Computed values

rev-vdW-DF2 predicts that the band of the Hf-F stretch of F bonded to Hf and Mo (the higher in wavenumber of 2 such; 2 modes per cell) at the reacting site before the step O-MoF5* + H2O → O-MoF4(OH)* + HF (earlier: MoF6 binds at O-H and loses F as HF) on hydroxylated m-HfO2(-111) (2.3 terminal OH and 2.3 μ-OH per nm²) (supercell cross-section 1.3 nm²) (remark: such values missed their lab check in r2SCAN+rVV10; other bonds also changed, which the equation doesn't show; less sure, as it couples to atoms that were held) has an intensity-weighted mean harmonic frequency of 451 cm^-1.
PBEsol at r²SCAN's lattice gives Hf on Ge's site next to interstitial H in α-quartz GeO2 [P3121] (charge +1, C1 symmetry, local vibrational mode: the 2nd highest of 3, a bend or wag of H across its bond to O) a harmonic frequency of 1275 cm^-1.
PBEsol gives the band of the antisymmetric Hf-Cl stretch of Cl bonded to Hf (mixed with the torsion of OH bonded to Si; one mode per cell) at the reacting site before the step O-HfCl3* + H → O-HfCl2* + HCl (earlier: HfCl4 binds at O-H and loses Cl as HCl) on hydroxylated (101) face of α-cristobalite SiO2 with 4.9 OH nm⁻² present as single silanols (supercell cross-section 1.6 nm²) (remark: such values missed their lab check in r2SCAN+rVV10; less sure, as it couples to atoms that were held) a harmonic vibrational frequency of 368 cm^-1.
PBEsol predicts that the band of the antisymmetric deformation of CH3 bonded to N (mixed with the umbrella of CH3 bonded to N; the higher in wavenumber of 2 such; 16 modes per cell) at the reacting site after the step Hf(NMe2)4 → Hf(NMe2)3* + NMe2* on pristine Ir(111) (supercell cross-section 1.0 nm²) (remark: such values missed their lab check in r2SCAN+rVV10; the product may have lower forms) has an intensity-weighted mean harmonic frequency of 1405 cm^-1.
PBEsol gives the band of the Si-H stretch of SiH bonded to three Si (one mode per cell) at the reacting site after the step Ge2H6(g) → Ge2H5* + H* (at the two atoms of one dimer (bare Si and bare Si)) on Si (001) (2×1 phase, H-capped elsewhere) (supercell cross-section 2.4 nm²) (remark: the product may have lower forms) a harmonic vibrational frequency of 2092 cm^-1.
RPBE at r²SCAN's lattice gives the N–Ge complex (N_O–Ge_Zr) in monoclinic ZrO2 (charge +4, at a 3-fold site of O, C1 symmetry, local vibrational mode: the 2nd highest of 2, mainly a stretch of O-N) (remark: its lab check passed, but had no case like this) a harmonic frequency of 1002 cm^-1.
RPBE at r²SCAN's lattice gives the vacancy–P complex (V_N–P_N) in hexagonal GaN (charge 0, Cs symmetry, local vibrational mode: the highest of 3, mainly a stretch of Ga-P, in a phonon gap) (remark: its lab check passed, but had no case like this) a harmonic frequency of 460 cm^-1.
PBEsol gives the band of the antisymmetric stretch of H bonded to B and Ge (one mode per cell) at the reacting site after the step B2H6(g) → BH3* + BH3(g) (at two bonded surface atoms (bare Ge and bare Ge)) on otherwise H-saturated Ge(110) surface (supercell cross-section 1.4 nm²) (remark: the product may have lower forms) a harmonic vibrational frequency of 1272 cm^-1.
rev-vdW-DF2 gives the band of the antisymmetric B-H stretch of BH2 bonded to Si (one mode per cell) at the reacting site after the step BH3(g) → BH2* + H* (at the two atoms of one dimer (bare Si and bare Si)) on clean Si0.25Ge0.75(001)-2×1 (2.5 nm² cell) (remark: the product may have lower forms) a harmonic vibrational frequency of 2588 cm^-1.
rev-vdW-DF2 gives the band of the twist of CH2 bonded to C and three Ru (one mode per cell) at the reacting site before the step ZnEt* → Zn* + Et* (earlier: ZnEt2 dissociates at its bond to Et) on pristine Ru(0001) (supercell cross-section 1.0 nm²) (remark: such values missed their lab check in r2SCAN+rVV10) a harmonic vibrational frequency of 1325 cm^-1.
HSE06 at r²SCAN's lattice gives the H–vacancy complex (H_i–V_Zn) in zincblende ZnSe [F-43m, No. 216] (charge -1, C3v symmetry, local vibrational mode: the highest of 2, mainly a stretch of Se-H) an ω_harm (64-site cell, 1 k-point) of 2293 cm^-1.
RPBE at r²SCAN's lattice predicts that the Si–N complex (Si_Ga–N_P) in zincblende GaP (charge 0, C3v symmetry, local vibrational mode: the 2nd highest of 2, shared by the defect's N and Si, 2-fold degenerate) has an ω_harm (64-site cell, 1 k-point) of 425 cm^-1.
PBEsol at r²SCAN's lattice predicts that Ti on Si's site next to interstitial C in 4H-SiC [P63mc] (4H polytype, charge -1, Cs symmetry, local vibrational mode: the 2nd highest of 3, an asymmetric Si-C-Ti stretch) (remark: may lie within the host's longitudinal optical band) has a harmonic frequency of 976 cm^-1.
PBEsol predicts that the band of the Al-O stretch of O bonded to Al and Mo (mixed with the Mo-O stretch of O bonded to Al and Mo; the lower in wavenumber of 2 such; one mode per cell) at the reacting site after the step MoO2Cl2 → MoO2Cl* + Cl* on pristine Al(111) (supercell cross-section 1.1 nm²) (remark: such values missed their lab check in r2SCAN+rVV10; the product may have lower forms) has a harmonic vibrational frequency of 506 cm^-1.
r²SCAN predicts that the vacancy–N complex (V_In–N_O) in bixbyite In2O3 (charge +2, C1 symmetry, further mode above the host's phonon bands: the 3rd highest of 4 calculated, largest on an O with 3 In as neighbours) (remark: the defect has a further local mode, which wasn't calculated) has a harmonic frequency of 658 cm^-1.
rev-vdW-DF2 predicts that the band of the symmetric N-H stretch of weakly hydrogen-bonded NH2 bonded to Si (5 modes per cell) at the reacting site after the step N-H* + MoF6 → N-MoF5* + HF on β-Si3N4(0001) surface terminated with 6.0 NH2 and 6.0 NH per nm² (supercell cross-section 1.5 nm²) (remark: such values missed their lab check in r2SCAN+rVV10; other bonds also changed, which the equation doesn't show; the product may have lower forms) has an intensity-weighted mean harmonic frequency of 3409 cm^-1.